Simulation summary

Calculations on 4H-SiC (+1.5% biaxial strain in the (0001) plane) with DFT (LDA) yield an energy relative to the unstrained structure of 8.461 meV/atom and a ⟨σ∥⟩ (tension positive) of 8.668 GPa. With DFT (PBEsol), we obtain for monoclinic GaAl3P4 in Cm (+3.6% uniaxial strain along [010]) (remark: without LO-TO splitting) a highest optical phonon frequency at Γ of 426 1/cm. With DFT (r2SCAN), we obtain for tetragonal Zr2TiHfO8 in P-42m (+1.5% uniaxial strain along [001]) a computed minimum direct band gap of 3.799 eV. Calculations on monoclinic Sn2NiCu4Ag in Pm (-0.8% biaxial strain in the (010) plane) with DFT (PBEsol) yield a computed electronic band gap of 0.00 eV.